HSE06 on r²SCAN geometries predicts that a Ga atom (neighbours O at 1.87, 1.90 and 1.91 Å; nearest metal Zn at 2.81 Å; 1.32 Å from the defect) with the most spin in its sphere at an O vacancy (charge +1; the missing O was bonded to 2 In and 1 Ga; nearest metals Ga at 1.3 Å, In at 2.3 Å, In at 3.0 Å, Zn at 3.1 Å and Zn at 3.6 Å) in non-crystalline InGaZnO4 formed by cooling at 270 kelvin per picosecond (remark: a learned potential made the glass; it may ionize in a larger cell; this form is never the stable one in HSE06) has a net s spin on the atom (in its PAW sphere) of 0.156 electrons, a net p spin on the atom (in its PAW sphere) of 0.113 electrons and a net d spin on the atom (in its PAW sphere) of 0.000 electrons.